beta-Ga$_{2}$O$_{3}$, point defect Ir$_\text{Ga}$, charge +1, spin 1/2, on the Ga site with 6 O at a mean 2.00 Å, about Cs symmetry, nucleus: Ga with 6 O at 1.91 to 2.14 Å, 3.13 Å from the atom with the most spin, mean of 2 alike by HSE (remark: the isotropic part lacks core polarization) → principal ⁶⁹Ga hyperfine value (smallest in size) 20.2 MHz, principal ⁶⁹Ga hyperfine value (middle in size) 20.4 MHz, principal ⁶⁹Ga hyperfine value (largest in size) 24.0 MHz
Ga1 N1, Mg$_\text{Ga}$-F$_\text{i}$ associate, charge -1, spin 1/2, about Cs symmetry, nucleus: Ga with 4 N at 1.95 to 1.96 Å, 2.7 Å from the atom with the most spin by HSE (remark: the isotropic part lacks core polarization) → principal ⁶⁹Ga hyperfine value (smallest in size) -23.3 MHz, principal ⁶⁹Ga hyperfine value (middle in size) -24.9 MHz, principal ⁶⁹Ga hyperfine value (largest in size) -25.9 MHz
Ga1 P1, point defect P$_\text{Ga}$, charge -1, spin 1/2, about C3v symmetry, nucleus: Ga with 4 P at 2.32 to 2.38 Å, 4.66 Å from the atom with the most spin, mean of 3 alike by HSE (remark: the isotropic part lacks core polarization) → principal ⁶⁹Ga hyperfine value (smallest in size) -3.81 MHz, principal ⁶⁹Ga hyperfine value (middle in size) -4.66 MHz, principal ⁶⁹Ga hyperfine value (largest in size) -4.83 MHz